First-principles data

crystal	symmetry	case	theory	remark	result
Sn2GeSi	P-4m2, tetragonal	-	GGA-PBEsol	-	E_form 0.1 eV atom⁻¹
Pb2Sn2SeSTe2	Pm	-	PET-MAD-S 1.6 (machine-learned potential)	without LO-TO splitting	highest optical phonon frequency at Γ 181 cm-1
Al2AsSb	P-4m2, tetragonal	+2.4% equibiaxial strain in (001)	PET-OMAD-S (machine-learned potential)	-	minimum optical phonon frequency ω_min at the Γ point (imaginary modes negative) 79.60 cm-1; isotropic average of the lattice thermal conductivity tensor at 300 K 35.08 W m-1 K-1; κ_L perpendicular to c at 300 K 37.48 W m-1 K-1; κ_ph ∥ c at 300 K 30.28 W m-1 K-1; average κ_L at 300 K (isotopically pure) 35.65 W m-1 K-1
Au5Mn	P-62m, hexagonal	3 GPa	LDA (VWN)	-	magnetic moment per atom 0.7 μ_B/atom
MoOBr2I2	C2/m	+1.5% biaxial strain in the (001) plane	r²SCAN+rVV10	-	a-axis lattice constant 13.35 Å; unit-cell parameter b 3.803 Å; c-axis lattice parameter 9.197 Å; crystallographic density D_x 5.115 g/cm3; average nearest-neighbor distance 2.363 Å; smallest first-neighbour distance of iodine 2.710 Å
Li5PSe	P4/mmm, tetragonal	-	DD-PBE0	-	theoretical band gap 2.3 eV
Ga2ZnRh3	P4/mmm, tetragonal	-	BEEF-vdW	-	cell volume per atom 14 Å3/atom
SnCuRh2	P4/mmm, tetragonal	-	PET-OMat-S (machine-learned potential)	-	isotropic shear modulus μ (Hill approximation) 48.84 GPa; Young's modulus E in the Hill approximation 133.7 GPa; elastic stiffness coefficient c11 258.6 GPa; elastic stiffness coefficient c12 80.55 GPa; elastic stiffness coefficient c13 166.0 GPa; elastic stiffness coefficient c33 188.0 GPa